Task: estimate the MACE-MPA-0 (machine-learned potential) result for Cu$_{3}$Ir in R-3m, #166.
Answer: bulk modulus B$_{0}$ 172 GPa

Task: estimate the PBEsol result for a neutral Ta vacancy defect (Vac$_{Ta}$) in lithium orthotantalate (Li$_{3}$TaO$_{4}$) in C2/m, #12 (48-atom simulation cell).
Answer: total spin magnetic moment of the cell 5 μB and highest spin magnetic moment among all atomic sites 0.925 μB

Q: What does r2SCAN+rVV10 give for the (11-20) surface of PbSn2Se2Te in P3m1 (8.6 Å film)?
A: The ionization energy is 4.75 eV.

Q: What does HSE12 give for the (001) surface of K2OsBr6 in C2/m (11.9 Å film)?
A: The magnetic moment is 0.22 μB/atom.

Q: What does SevenNet-0 (machine-learned potential) give for Zn at the Al position (Zn$_{Al}$) (next to 4 Rh and 4 Ru) in Al$_{4}$RhRu$_{3}$ in P4/mmm, #123 (1 in every 16 substituted)?
A: The energy of substitution is 1.52 eV.

Q: What does HSE12 give for a (11-20)-oriented surface of AlBaSrZn in R3m, #160 (4.5 Å thick layer)?
A: The vacuum work function is 2.54 eV.

Task: estimate the HSE06 result for Ag$_{2}$KRbTe$_{2}$ in P-3m1, #164.
Answer: effective mass of electrons 0.13 m0

Task: estimate the PBEsol result for a (110)-oriented film of AlAuTa$_{2}$ (approx. thickness 8 Å, In instead of the outermost Al).
Answer: average nearest-neighbour interatomic distance 2.746 Å, thickness t measured between outermost atomic centres 7.093 Å and d$_{NN}$ between a substituted site and the rest of the film 2.897 Å

Task: estimate the HSE12s result for Al$_{4}$Co$_{8}$ScZr$_{3}$ in Pm-3m, #221.
Answer: magnetic moment 0.66 μB/atom

Q: What does r2SCAN give for a neutral Rh-on-Mg antisite (Rh$_{Mg}$) in MgRh$_{5}$Ta$_{4}$ in P4/mmm, #123 (40-atom simulation cell)?
A: The mean density of states in a window of roughly ±0.4 eV centred on E$_{F}$ is 0.829 states/eV per atom.

Q: What does PBEsol give for Ga at the Pt position (Ga$_{Pt}$) in FeNi$_{9}$Pt$_{2}$ in P4/mmm, #123 (1 in every 8 substituted)?
A: The mean density of states in a window of roughly ±0.4 eV centred on E$_{F}$ is 1.238 states/eV per atom, the near-E$_{F}$ spin polarization is -47.99 %, the total spin magnetic moment of the cell is 35.14 μB and the highest spin magnetic moment among all atomic sites is 2.879 μB.

Task: estimate the PBEsol result for a (0 1 0)-oriented surface of HfN$_{3}$VZr in Imm2, #44 (4.4 Å thick layer).
Answer: surface formation energy 1.46 J/m²

Task: estimate the SevenNet-0+D3(BJ) (machine-learned potential) result for CaBi2S4 in R-3m.
Answer: c$_{44}$ 19.14 GPa and isotropic Poisson ratio (VRH) 0.310

Task: estimate the PET-MAD-S 1.6 (machine-learned potential) result for Ag substituting for Nb in beta-Nb2C in P-31m (1 in 18).
Answer: energy of substitution 3.06 eV

Task: estimate the SCAN result for O at the N position (O$_{N}$) in CCaNNi in P4/nmm, #129 (1 in every 8 substituted) (remark: doubtful: it includes the strain energy of another functional's geometry).
Answer: energy of substitution -2.07 eV

Task: estimate the HISS result for a (10-10)-oriented surface of Al$_{3}$In$_{2}$PdY$_{3}$ in P-62m, #189 (18.5 Å thick layer).
Answer: calculated bandgap energy 0.00 eV

Q: What does HSE06 give for a (0 0 1)-oriented surface of lithium chloride (LiCl) in P4$_{2}$/mnm, #136 (11.8 Å thick layer)?
A: The ionization energy is 8.37 eV.

Task: estimate the PBEsol result for the (101) surface of CeRuAsO in P4/nmm (7.2 Å film).
Answer: magnetic moment 0.08 μB/atom

Q: What does LDA give for I at the S position (I$_{S}$) in Al$_{4}$SSe$_{2}$Te in P3m1, #156 (1 in every 4 substituted)?
A: The calculated E$_{gap}$ (HOMO-LUMO) is 0.000 eV.

Task: estimate the r2SCAN+SOC result for a neutral W vacancy defect (Vac$_{W}$) (site 3 of 3) in C$_{4}$Hf$_{3}$Ti$_{2}$W$_{3}$ in P3m1, #156 (pure-element reservoirs, 48-atom supercell) (remark: doubtful: it includes the strain energy of another functional's geometry).
Answer: E$_{form}$ 1.52 eV

Q: What does PBEsol give for Li$_{6}$Ce$_{2}$BiAs$_{3}$ in Cm, monoclinic?
A: The crystallographic density D$_{x}$ is 5.497 g/cm³, the average nearest-neighbour interatomic distance is 2.656 Å, the lattice parameter a is 15.89 Å, the unit-cell edge length b is 4.336 Å, the unit-cell edge length c is 7.520 Å and the angle β between the conventional lattice vectors a and c is 118.2 deg.

Task: estimate the HSEsol+SOC result for the (110) surface of RuPdAs in F-43m (8.1 Å film).
Answer: mean density of states in a window of roughly ±0.2 eV centred on E$_{F}$ 0.443 states/eV per atom

Task: estimate the r2SCAN0 result for a neutral Te vacancy in Zn3S2Te in R3m (24-atom cell).
Answer: calculated widest gap in the density of states around E$_{F}$ 2.318 eV and calculated E$_{gap}$ (HOMO-LUMO) 2.318 eV

Task: estimate the PBEsol result for the (110) surface of TaAu2Cu in P4mm (10.1 Å film).
Answer: surface formation energy 1.82 J/m²